Task: estimate the DFT-PBEsol result for a neutral vacancy on the Na sublattice in orthorhombic NaHF2 (sodium hydrogen fluoride) (space group Pnnm, orthorhombic) (32-atom cell).
Answer: mean outward shift of the defect site's first shell of neighbours 0.230 Å and largest shift of a host atom 0.256 Å

Q: What does DFT-r2SCAN give for neutral Sn on the Ir site (5-fold site) in tetragonal CaIr2Sn2 (space group P4/nmm, tetragonal) (30-atom cell)?
A: The mean outward shift of the defect site's first shell of neighbours is 0.205 Å and the largest shift of a host atom is 0.803 Å.